Simulation summary

amorphous Ga-Zn mixed oxide with a molar Ga-to-Zn ratio of 5:1, O atom (bonded to 3 Ga at 1.83 to 1.92 Å) (the 2nd highest in coupling of 3 such), defect-free, melt-quenched sample 6; DFT (r2SCAN) (remark: such values missed their lab check; a learned potential made the glass); electric quadrupole coupling constant C_Q of the O-17 nucleus: 5.40 MHz; asymmetry η_Q of the quadrupole coupling tensor: 0.03
amorphous In-Ga mixed oxide with a molar In-to-Ga ratio of 1:5, O atom (bonded to 3 Ga; 2.91 Å from the defect) at an O vacancy (charge +2; the missing O was bonded to 1 In and 2 Ga; nearest metals Ga at 2.4 Å, Ga at 2.6 Å, In at 2.6 Å, In at 3.0 Å and Ga at 3.1 Å); HSE06 on r2SCAN geometries (remark: such values missed their lab check; a learned potential made the glass; includes a lasting rearrangement of the glass); electric quadrupole coupling constant C_Q of the O-17 nucleus: 6.39 MHz